| formula | symmetry | method | remark | result |
|---|---|---|---|---|
| Hg9 Te1 | No. 160 | r2SCAN+rVV10 | - | volume per atom 28.3 Å³ per atom |
| Cd4 Cl1 H1 Hg3 O7(001) surface | No. 14 | r2SCAN+rVV10 | the crystal distorts in a learned potential | semilocal electron affinity χ = E_vac − EC 5.21 eV; ionization potential (semilocal DFT) 6.48 eV |